First-principles data

formula; space group; case; functional; result
AlRu2Sc; P4/mmm; (211) facet; r²SCAN; surface energy γ 2.24 J/m2
ZrY2N3; P-3m1; -; phonons alone in r2SCAN, at 300 K; "conduction-electron mean free path at 300 K calculated with r2SCAN plus any correction for spin-orbit interaction 8.9 nm; intrinsic (phonon-limited) resistivity ρ at 300 K 21.14 micro-ohm cm"